Simulation summary

MFM capacitor at V = 0 (film: Pca21 Hf0.5Zr0.5O2 (001), both electrodes: TaN (111) with Ta termination), 8 cation planes thick, ordered alloy, rock-salt TaN strained to fit the film, abrupt single-domain model, polarization counted from cubic fluorite, with 1/2 F added for each outermost cation at its top interface by LDA on r2SCAN+rVV10 geometries (remark: not checked against measurements; an electrode reconstructed; such voltages were far off in lab checks, mostly with the wrong sign) => built-in voltage V_bi (top minus bottom electron barrier, D = 0) -0.24 V
amorphous ternary oxide containing gallium and zinc in a mole ratio of 1 to 5, O atom (neighbours Ga at 1.89 Å (which has 5 O), Zn at 1.90 Å (4 O), Zn at 1.94 Å (4 O); 3.25 Å from the defect) at an O vacancy holding two H (charge 0; as two H on metals; the missing O was bonded to 1 Ga and 3 Zn; nearest metals Zn at 1.6 Å, Ga at 2.0 Å, Zn at 2.2 Å, Zn at 2.3 Å and Ga at 3.3 Å) by DFT-r2SCAN (remark: not checked against measurements; a learned potential made the glass; with the core hole its sign may differ) => initial-state O 1s core-level binding energy shift relative to the O average in the defect-free film -0.41 eV, initial-state O 1s core-level shift (CLS) from the same atom's binding energy in the pristine structure -0.33 eV